Simulation summary

According to GFN1-xTB (tight binding), C₆Si₅Zr [No. 146] has an average volume per atom of 12.0 A^3/atom.
At the PBEsol level, GaInO₆Sc₂ [No. 164] (-2% uniaxial strain along [0001]) shows an elastic strain energy of 3.707 meV per atom and a uniaxial stress (+ tensile, − compressive) of -4.705 GPa.
At the PET-OMat-S (machine-learned potential) level, Mo₂Si₆V [No. 21] shows a Voigt–Reuss–Hill shear modulus of 140.2 GPa, a Young's modulus E in the Hill approximation of 338.4 GPa, a Hill-averaged Poisson ratio of 0.207, a polycrystalline longitudinal sound velocity of 8.149 km s⁻¹, an isotropic aggregate VS of 4.955 km s⁻¹ and an elastic-constant Debye temperature TD of 688.1 K.
At the r²SCAN level, Ga₅N₄P [No. 44] shows a lowest optical phonon frequency at Γ (imaginary shown as negative) of 107.6 cm-1.
According to PBEsol, Ba4MgTe5 [R-3m] has a bulk modulus B0 of 35 GPa.
At the r²SCAN level, Ni₂Si₂Zr [No. 139] (-1.5% biaxial strain in the (110) plane) shows a DOS near EF (about ±0.2 eV) of 0.530 states/eV per atom, an elastic strain energy of 6.410 meV per atom and a mean in-plane stress (negative in compression) of -5.125 GPa.
At the HSE12 level, ZrTi4VN6 [P3m1] shows a DOS near EF (about ±0.4 eV) of 0.307 states/eV per atom.
According to LDA, ordered Sc₀.₅In₀.₅N [No. 10] (remark: without LO-TO splitting) has a maximum zone-center phonon frequency (no LO-TO splitting) of 615 cm-1.
At the r²SCAN level, BaO₈Si₂Sr₂Zn [No. 164] (remark: doubtful) shows a hole eff. mass (directional harmonic avg.) of 3.528 m₀.
According to HSE12s, hcp Au [P63/mmc] has a computed energy band gap of 0.00 eV. In experiments on Au (Fm-3m), the band gap is 0 eV (a metal, no gap).
According to r²SCAN, Bi₂GeMg [No. 122] has an average volume per atom of 34.4 A^3/atom.
According to HSE06, MgPdAu6 [I4/mmm] has a DOS near EF (about ±0.2 eV) of 0.260 states/eV per atom.